| compound | system | functional | remark | result |
|---|---|---|---|---|
| unsupported 6-cation-layer HfO<sub>2</sub> (001) slab cleaved from the antipolar Pbca phase | Miller indices referred to a 10.0 × 5.2 × 5.0 Å cell, 2 H<sub>2</sub>O adsorbed per 52 Å² surface cell on each side | one-shot HSE06 on r2SCAN+rVV10 orbitals and geometries | not checked against measurements; sensitive to the arrangement of H; the k-mesh can miss a band edge | depth of the valence band maximum below the higher of the two surface vacuum levels 7.90 eV; depth of the valence band maximum below the lower of the two surface vacuum levels 7.51 eV; electron affinity χ on the side with the higher vacuum level 2.07 eV; electron affinity χ at the face with the lower vacuum level 1.67 eV; calculated VBM–CBM gap (counting any surface states) 5.8 eV |
| a free-standing (011) film of 8 cation layers cut from polar orthorhombic (Pca21) Hf0.5Zr0.5O2 | polar axis c, Hf and Zr in alternate planes, with 3 NH3 taken up on each face per 37 Å² cell | r2SCAN+rVV10 | the same calculation in HSE06 missed its lab check; some molecules are loosely bound and turn easily; sensitive to the arrangement of H; the k-mesh can miss a band edge | ionization energy from the bulk VBM at the positive polar surface 4.82 eV; bulk-referenced ionization potential of the negatively polarized surface 5.75 eV |
| slab model of the orthorhombic Pca21 ZrO<sub>2</sub> (110) surface (free-standing, 8 cation layers) | top and bottom surfaces each losing 2 O per 37 Å² cell and gaining 2 F per O lost, polar direction c | r2SCAN+rVV10 | not checked against measurements; the k-mesh can miss a band edge | ionisation energy I (mean of top and bottom faces) 9.56 eV; electron affinity averaged over both surfaces 4.99 eV; calculated VBM–CBM gap (counting any surface states) 4.6 eV |